Computed values

r²SCAN predicts that substitutional Ti on the Si site at the Si-core 90° Shockley partial in the basal plane of hexagonal SiC [P6_3mc, no. 186] (4H polytype, Burgers vector 1/3⟨1-100⟩, line along ⟨11-20⟩, glide plane (0001), core structure: glide set, with the double-period reconstruction, one defect per 12.3 Å of line) has a d_min(Ti–X) in bulk, X = any neighboring atom, charge state 0 of 2 Å, a Lowdin charge of Ti, bulk defect in charge state 0 of 1.18 e and a defect-induced volume change upon relaxation in the bulk, charge 0 of 5.3 Å^3.